Calculated properties

* (-111) facet of monoclinic HfO2 hydroxylated to 2.3 terminal and 2.3 bridging OH sites per nm², band of the Mo-Cl stretch of Cl bonded to Mo (mixed with the Hf-O stretch of O bonded to Hf and Mo; Hf-O stretch of OH bonded to two Hf; 2 modes per cell) at the reacting site after the step O-H* + MoO2Cl2 → O-MoO2Cl* + HCl, 1.3 nm² cell: DFT-PBEsol (remark: such values missed their lab check in r2SCAN+rVV10; the product may have lower forms; less sure, as it couples to atoms that were held) harmonic wavenumber (intensity-weighted mean) 414 cm-1